{"formula": "amorphous InGaZnO4 cooled from the melt at 270 K/ps", "case": "O atom (bonded to 3 Ga; 2.93 Å from the defect) at an O vacancy (charge +2; the missing O was bonded to 1 Ga and 2 Zn; nearest metals Zn at 2.2 Å, Zn at 2.4 Å, Ga at 2.5 Å, Ga at 2.7 Å and Ga at 2.7 Å)", "xc": "DFT (r2SCAN)", "remark": "such values missed their lab check; a learned potential made the glass; includes a lasting rearrangement of the glass", "¹⁷O C_Q [MHz]": 6.51, "η (EFG)": 0.68}